Q: What does r²SCAN give for BaMg2Ag2Sn2 (R-3m)?
A: The V/N is 26 Å³ per atom.

Task: estimate the r2SCAN shifted to the HSE06 gap result for monoclinic lithium metagermanate (Li2GeO3) (C2/m).
Answer: direct optical absorption onset E_onset at 1 μm⁻¹ 6.64 eV, calculated absorption threshold measured from the band-gap energy 0.22 eV, direct optical absorption onset E_onset at 10 μm⁻¹ 7.01 eV, direct absorption coefficient at 589 nm 0.00 per μm and ideal solar cell efficiency η (thickness L = 0.5 μm, direct absorption) 0.0 %

Q: What does HSE give for orthorhombic Sr4Ru3O10 (Cmce)?
A: The calculated Eg (one spin channel) is 2.06 eV.

Task: estimate the r²SCAN result for tetragonal IrPtZn2 (P4/mmm).
Answer: number of electrons in occupied 5d states per Ir atom 8.5, occupied Ir 5d band center relative to the Fermi level -2.33 eV, number of electrons in occupied 5d states per Pt atom 9.3, occupied Pt 5d band center relative to the Fermi level -3.29 eV, number of electrons in occupied 3d states per Zn atom 10 and occupied Zn 3d band center relative to the Fermi level -7.05 eV

Task: estimate the r2SCAN+rVV10 result for AgZn2Te3 (Cc).
Answer: shortest Zn–Te distance 2.61 Å and shortest Ag–Te distance 2.71 Å

Task: estimate the r²SCAN result for orthorhombic FeCoIr4 (Cmc2_1).
Answer: product of resistivity and electron mean free path along the least favourable axis 24.2 ×10⁻¹⁶ Ω m²

Q: What does r²SCAN give for tetragonal PdAu6Ga (I4/mmm)?
A: The V/N is 17 Å³ per atom.

Q: What does r²SCAN give for rhombohedral Hf3Co8Zn (R3m)?
A: The electronic DOS at the Fermi energy is 0.97 per eV per atom.

Q: What does r²SCAN give for Sc6PtSb2 (P-62m)?
A: The number of electrons in occupied 5p states per Sb atom is 4.1 and the occupied Sb 5p band center relative to the Fermi level is -3.44 eV.

Q: What does r2SCAN+rVV10 shifted to the HSE06 gap give for rhombohedral SrPtCl6 (R-3m)?
A: The static index of refraction (electronic only) is 2.14, the high-frequency dielectric constant ε∞ is 4.58, the real part of the complex refractive index at 589 nm is 2.28, the Δn(λ → ∞) is 0.143, the Δn(589 nm) is 0.176 and the Abbe number (νd) is 9.1.

Task: estimate the r2SCAN shifted to the HSE06 gap+SOC result for orthorhombic Li3AtCl2 (Imm2).
Answer: direct optical absorption onset E_onset at 1 μm⁻¹ 3.91 eV, calculated absorption threshold measured from the band-gap energy 0.13 eV, direct optical absorption onset E_onset at 10 μm⁻¹ 5.05 eV, direct absorption coefficient at 589 nm 0.00 per μm and ideal solar cell efficiency η (thickness L = 0.5 μm, direct absorption) 0.2 %

Q: What does r²SCAN give for Y2Au6Ga (P-3m1)?
A: The average atomic basin volume of yttrium from Bader analysis is 15.1 Å3, the average atomic basin volume of gold from Bader analysis is 23.1 Å3 and the average atomic basin volume of gallium from Bader analysis is 12.7 Å3.

Task: estimate the r²SCAN result for triclinic LiHC2O2 (P-1).
Answer: shortest H–C distance 1.08 Å, shortest C–O distance 1.26 Å and shortest Li–O distance 1.93 Å

Task: estimate the r²SCAN result for TiAgAu4 (Pmmm).
Answer: shortest Ti–Au distance 2.82 Å, Au–Au nearest-neighbor distance 2.84 Å and shortest Ag–Au distance 2.88 Å

Task: estimate the r²SCAN result for tetragonal Rb2Cu2CrS4 (P4_2/mcm).
Answer: average atomic basin volume of rubidium from Bader analysis 26.4 Å3, average atomic basin volume of copper from Bader analysis 13.9 Å3, average atomic basin volume of chromium from Bader analysis 10.1 Å3 and average atomic basin volume of sulfur from Bader analysis 28.6 Å3

Task: estimate the r²SCAN result for orthorhombic NaTa3O8 (Ibam).
Answer: elastic modulus c44 44.0 GPa, elastic modulus c55 81.5 GPa and elastic modulus c66 153 GPa